Calculated properties

SCAN run on scandium aluminum indium nitride ScAl4InN6 (C2/m, #12) (remark: doubtful: it includes the strain energy of another functional's geometry) finished: formation energy referenced to the C2/m phases of Sc5InN6 and Al5InN6 = 35.77 meV/atom
SCAN run on scandium aluminum indium nitride Sc3Al2InN6 (Cm, #8) (remark: doubtful: it includes the strain energy of another functional's geometry) finished: formation energy referenced to the C2/m phases of Sc5InN6 and Al5InN6 = 66.17 meV/atom